First-principles data

HSE06 gives a substitutional Pt impurity at the Ni site (4-fold site) in B3Ni5 in Fmmm, orthorhombic (1/20 substitution) a density of states N(E) averaged over approximately EF ± 0.4 eV of 0.315 states/eV per atom.
PBEsol gives a substitutional Au impurity at the Pt site in NiPt3Se8 in R-3m, rhombohedral (1/12 substitution) a density of states N(E) averaged over approximately EF ± 0.4 eV of 0.320 states/eV per atom.
SCAN+rVV10 gives a substitutional Ge impurity at the Ga site (12-fold site) in Ga5HfIr in P4/mmm, tetragonal (dopant: Ge, 10%) a density of states N(E) averaged over approximately EF ± 0.4 eV of 0.349 states/eV per atom.
HSE06 gives a neutral Nb vacancy (site 4 of 5) in C2N4Nb5W in P3m1, trigonal (48 atoms per supercell) a density of states N(E) averaged over approximately EF ± 0.4 eV of 0.214 states/eV per atom.
PBEsol gives a substitutional Mn impurity at the Fe site in FeSc6Te2 in P-62m, hexagonal (dopant: Mn, 25%) a density of states N(E) averaged over approximately EF ± 0.4 eV of 0.998 states/eV per atom.
optB86b-vdW predicts that a substitutional Br impurity at the S site (site 10 of 10) in S10Ta2W3 in P1, triclinic (1/20 substitution) has a density of states N(E) averaged over approximately EF ± 0.4 eV of 0.298 states/eV per atom.
r2SCAN predicts that Y5Rh2Pt in Fmmm has a density of states N(E) averaged over approximately EF ± 0.4 eV of 0.773 states/eV per atom.
PBEsol gives AgNiTi in I4mm, tetragonal a density of states N(E) averaged over approximately EF ± 0.4 eV of 0.508 states/eV per atom.